Calculated properties

Calculations on rhombohedral LiCoO2 (10-14) covered by spinel Co3O4 (100) with r2SCAN+rVV10 yield an interfacial work of separation of 2.11 J m⁻², a shortest film–substrate distance of 1.84 Å and an interfacial dipole of 0.829 eV.